Calculated properties

Crystal & Space group & System & Method & Remark & Result \\
\hline
HfTiO & Cmmm, orthorhombic & - & Meep, on r²SCAN & - & 365 nm extinction ratio as a wire-grid polarizer 24.9 dB; wire-grid transmittance T at λ = 365 nm 65 % \\
ScTaIr2BiSb & I-4, tetragonal & gap: HSE06, wavelength: 365, period: 100, width: 30, height: 150 & an index that was given by hand & with an index that was given by hand & 365 nm extinction ratio as a wire-grid polarizer 65.4 dB; wire-grid transmittance T at λ = 365 nm 58 %; film n at 365 nm 3.98; thin-film extinction coefficient (k) at λ = 365 nm 2.42 \\
Ge2SbAs3 & Pmc21 & - & Meep, on r²SCAN+rVV10 with the gap of HSE06 & - & 365 nm extinction ratio as a wire-grid polarizer 62.9 dB; wire-grid transmittance T at λ = 365 nm 58 % \\
Zr2Ru3Sb2 & R3m, rhombohedral & - & Meep, on r²SCAN with the gap of HSE06 & - & 365 nm extinction ratio as a wire-grid polarizer 53.9 dB; wire-grid transmittance T at λ = 365 nm 58 % \\
Ir2WO6 & P42/mnm, tetragonal & - & Meep, on r²SCAN+U with the gap of HSE06 & - & 365 nm extinction ratio as a wire-grid polarizer 13.6 dB; wire-grid transmittance T at λ = 365 nm 62 % \\
Ag2SnTeSe2 & Cmc21, orthorhombic & - & Meep, on r²SCAN with the gap of HSE06 & - & 365 nm extinction ratio as a wire-grid polarizer 16.6 dB; wire-grid transmittance T at λ = 365 nm 73 % \\
Y2Re3In & R-3m, rhombohedral & gap: HSE06, wavelength: 365, period: 100, width: 30, height: 150 & Meep, on r²SCAN & - & 365 nm extinction ratio as a wire-grid polarizer 32.5 dB; wire-grid transmittance T at λ = 365 nm 65 % \\
RhIrWO6 & P321, trigonal & - & Meep, on r²SCAN+U with the gap of HSE06 & - & 365 nm extinction ratio as a wire-grid polarizer 31.8 dB; wire-grid transmittance T at λ = 365 nm 64 % \\
Ag2CuO4 & P21 & - & Meep, on r²SCAN+U with the gap of HSE06 & - & 365 nm extinction ratio as a wire-grid polarizer 35.1 dB; wire-grid transmittance T at λ = 365 nm 63 % \\
ScHf2Ir2PtSnBiTe & Imm2 & - & Meep, on r²SCAN with the gap of HSE06 & - & 365 nm extinction ratio as a wire-grid polarizer 61.9 dB; wire-grid transmittance T at λ = 365 nm 59 % \\
Dy2LuPbB & P4/mmm, tetragonal & - & Meep, on r²SCAN & - & 365 nm extinction ratio as a wire-grid polarizer 40.2 dB; wire-grid transmittance T at λ = 365 nm 64 % \\
Sc2GeSe4 & R-3m, rhombohedral & - & Meep, on r²SCAN+rVV10 with the gap of HSE06 & - & 365 nm extinction ratio as a wire-grid polarizer 59.2 dB; wire-grid transmittance T at λ = 365 nm 57 % \\
IrV3O8 & Pmmm, orthorhombic & - & Meep, on r²SCAN+U & - & 365 nm extinction ratio as a wire-grid polarizer 15.2 dB; wire-grid transmittance T at λ = 365 nm 73 % \\
RhAsSe & Pmn21, orthorhombic & - & Meep, on r²SCAN+rVV10 & - & 365 nm extinction ratio as a wire-grid polarizer 43.6 dB; wire-grid transmittance T at λ = 365 nm 62 % \\
SiAsSe3 & R-3, rhombohedral & - & Meep, on r²SCAN with the gap of HSE06 & - & 365 nm extinction ratio as a wire-grid polarizer 38.3 dB; wire-grid transmittance T at λ = 365 nm 60 % \\
Li6Cd5SnSb4 & I-4, tetragonal & - & Meep, on r²SCAN+rVV10 with the gap of HSE06 & - & 365 nm extinction ratio as a wire-grid polarizer 64.3 dB; wire-grid transmittance T at λ = 365 nm 58 % \\
CaMg2Bi2 & P-3m1 & - & Meep, on r²SCAN with the gap of HSE06 & - & 365 nm extinction ratio as a wire-grid polarizer 42.3 dB; wire-grid transmittance T at λ = 365 nm 63 % \\
ordered Hf0.25Ti0.75P & P3m1, trigonal & - & Meep, on r²SCAN & - & 365 nm extinction ratio as a wire-grid polarizer 29.6 dB; wire-grid transmittance T at λ = 365 nm 65 % \\
IrTe3 & Pnnm, orthorhombic & - & Meep, on r²SCAN+rVV10 with the gap of HSE06 & - & 365 nm extinction ratio as a wire-grid polarizer 42.8 dB; wire-grid transmittance T at λ = 365 nm 62 % \\
AgScTe2 & P3m1 & - & Meep, on r²SCAN+rVV10 with the gap of HSE06 & - & 365 nm extinction ratio as a wire-grid polarizer 22.7 dB; wire-grid transmittance T at λ = 365 nm 69 % \\
TiWP4 & Cm, monoclinic & - & Meep, on r²SCAN & - & 365 nm extinction ratio as a wire-grid polarizer 48.6 dB; wire-grid transmittance T at λ = 365 nm 58 % \\
YZnGe & P63/mmc, hexagonal & - & Meep, on r²SCAN & - & 365 nm extinction ratio as a wire-grid polarizer 30.9 dB; wire-grid transmittance T at λ = 365 nm 65 % \\
Os3H & R-3c & - & Meep, on r²SCAN & - & 365 nm extinction ratio as a wire-grid polarizer 42.9 dB; wire-grid transmittance T at λ = 365 nm 65 % \\
W2CuGa4Al & P-4m2, tetragonal & gap: HSE06, wavelength: 365, period: 100, width: 30, height: 150 & Meep, on r²SCAN & - & 365 nm extinction ratio as a wire-grid polarizer 56.4 dB; wire-grid transmittance T at λ = 365 nm 58 % \\